## YAG (Y3Al5O12) (space group Ia-3d), Cr on Y's site
DFT-r2SCAN results
closest chromium–oxygen distance, charge state +2: 1.81 angstrom
Cr dopant offset from the lattice site at q = +2: 0.56 angstrom